Formula & Functional & Remark & Result \\
\hline
F-43m ZnSe(110) on Pca21 Bi2MoO6(120), fit 3 & r²SCAN+rVV10 & - & ideal work of separation 0.525 J/m²; d$_{min}$ (film–substrate) 1.96 Å; interface dipole Δ 0.622 eV \\
SrS(100)/InGaZnO$_4$(11$\bar{2}$0) interface & r²SCAN+rVV10 & - & ideal work of separation 0.737 J/m²; d$_{min}$ (film–substrate) 2.47 Å; interface dipole Δ -1.15 eV \\
Au(100)/La$_2$O$_2$S(0001) interface & r²SCAN+rVV10 & this method failed a lab check: work of separation & ideal work of separation 0.910 J/m² \\
F-43m ZnS(110) on R-3c LaAlO3(10-14) & r²SCAN+rVV10 & - & ideal work of separation 1.37 J/m²; d$_{min}$ (film–substrate) 1.99 Å; interface dipole Δ 1.26 eV \\
NaF(100)/InGaZnO$_4$(11$\bar{2}$0) interface & r²SCAN+rVV10 & - & ideal work of separation 0.700 J/m²; d$_{min}$ (film–substrate) 2.13 Å; interface dipole Δ -1.90 eV \\
BiOI(001)/HgI$_2$(001) interface & r²SCAN+rVV10 & - & ideal work of separation 0.172 J/m²; d$_{min}$ (film–substrate) 3.93 Å; interface dipole Δ 0.0117 eV \\
P42/mnm RuO2(101) on I4/mcm Mo5Si3(110) & r²SCAN+rVV10 & - & ideal work of separation 3.43 J/m²; d$_{min}$ (film–substrate) 1.84 Å; work function difference (RuO$_2$ minus Mo$_5$Si$_3$) 0.736 eV \\
Pt(110)/CsGeI$_3$(11$\bar{2}$0) interface & r²SCAN+rVV10 & this method failed a lab check: work of separation & ideal work of separation 1.33 J/m² \\